## trigonal BeSe (P-3m1, #164), As on the Se site, 1 out of 18
HSE06+D3(BJ) results
calculated maximum bandgap in the neighbourhood of the Fermi energy: 3.284 eV
calculated energy gap between occupied and unoccupied states: 0.000 eV
experimental value: undoped BeSe (adamantine, F-43m): band gap = 4.3 eV (300 K)

## Ga4N2PAs (Cm), (010) surface, 7.1 Å film
r2SCAN+D4 results
E_vac − E_VBM: 5.33 eV

## tetragonal CaWO4 (I41/amd, #141), (100) slab, slab thickness = 7.4 Å
r²SCAN results
E_vac − E_VBM: 7.88 eV

## trigonal Ba3Mg2Cu2Sb4 (P-3m1, #164), neutral Ba vacancy (9-fold site), 44-site supercell
r2SCAN+D3(BJ) results
remark: doubtful: the moment doesn't fit the electron count, so bands are partly filled on this k-mesh
net magnetic moment of the simulation cell (spin only): 0.651 Bohr magnetons
largest on-site spin moment: 0.038 Bohr magnetons

## orthorhombic CoPTe (Pmn21, #31), neutral P vacancy, 24-atom cell, chemical potentials of the pure elements
r²SCAN results
energy of formation: 2.31 eV

## Pd2Ni (I4/mmm), (001) surface, 16.3 Å film
HSE results
remark: doubtful: the cells may be in different spin or electronic states, so their differences needn't come from the stated change
density of electronic states g(E) within roughly 0.2 eV on either side of the Fermi level: 0.321 states/eV per atom
spin polarisation in the vicinity of the Fermi level: -31.05 %
largest on-site spin moment: 1.425 Bohr magnetons

## ZrTaV2Ge2 (P4mm), Hf substituting for Zr, 1 in 4
r²SCAN results
a-axis length: 3.639 Å
unit cell dimension c: 7.198 Å
avg. dopant–NN distance (5 neighbors): 2.704 Å
volume change per atom: -0.329 %

## rhombohedral BiFeO3, Pd on the Fe site, 1 out of 6
BEEF-vdW results
net magnetic moment of the simulation cell (spin only): 3.994 Bohr magnetons
largest on-site spin moment: 3.708 Bohr magnetons

## cubic Cr3Ge (Pm-3n, #223), W on the Cr site, 1 out of 24
r²SCAN results
substitution energy: 0.35 eV

## tetragonal Ca3Ga2O6 (I4/mmm, #139), (101) slab, slab thickness = 7.4 Å
HSE results
calculated bandgap: 3.53 eV

## orthorhombic K2S3 (Cmc21, #36), (100) slab, slab thickness = 3.6 Å
r²SCAN results
conduction band minimum below the vacuum level: 2.65 eV

## Zr6CoSe2 (P31m), neutral Se vacancy, 27-atom cell
HSE results
density of electronic states g(E) within roughly 0.4 eV on either side of the Fermi level: 0.632 states/eV per atom

## TaV3Ga2C2 (P3m1), (11-20) surface, 5.9 Å film
r²SCAN results
calculated bandgap: 0.00 eV

## Mg5AgIn4 (P4/mmm), neutral In vacancy (site 2 of 2), 40-atom cell, from the pure elements
N12 results
remark: doubtful: it includes the strain energy of another functional's geometry
energy of formation: 1.12 eV

## Ca2TaIr4Ga3 (C222), Si substituting for Ga (4-fold site), 1 in 9
vdW-DF2 results
substitution energy: -0.19 eV

## orthorhombic AgC2N3 (Pnma, #62)
r2SCAN0 results
calculated maximum bandgap in the neighbourhood of the Fermi energy: 6.053 eV
calculated energy gap between occupied and unoccupied states: 6.053 eV

## NbRh8 (I4/mmm), (001) surface, 5.7 Å film
r2SCAN+rVV10 results
surface energy: 3.11 J/m²

## Hf3S2SeTe3 (R3), sheet, 4 layers
mBEEF results
conduction band minimum below the vacuum level: 4.92 eV

## orthorhombic Na2PtS2 (Immm, #71)
MACE-MPA-0+D3(BJ) (machine-learned potential) results
average volume per atom: 18.8 Å³/atom

## rhombohedral Y3MoO6 (R-3, #148)
PBEsol+DMFT results
largest screened d-shell local moment in the paramagnetic phase: 2.775 Bohr magnetons
largest instantaneous d-shell magnetic moment: 2.940 Bohr magnetons

## orthorhombic Pb4SeTe3 (Pmmm, #47)
optB86b-vdW results
calculated maximum bandgap in the neighbourhood of the Fermi energy: 0.401 eV
calculated energy gap between occupied and unoccupied states: 0.401 eV

## triclinic K2WO3S (P-1, #2), P on the S site, 1 out of 4
r²SCAN results
net magnetic moment of the simulation cell (spin only): 1 Bohr magnetons
largest on-site spin moment: 0.431 Bohr magnetons

## cubic KTaO3 (Pm-3m, #221), Co on the Ta site, 1 out of 8
r²SCAN results
a-axis length: 3.979 Å
avg. dopant–NN distance (6 neighbors): 1.946 Å
volume change per atom: -0.850 %

## monoclinic LuBiO4 (C2/c, #15)
HSE results
E_f: -1.98 eV atom⁻¹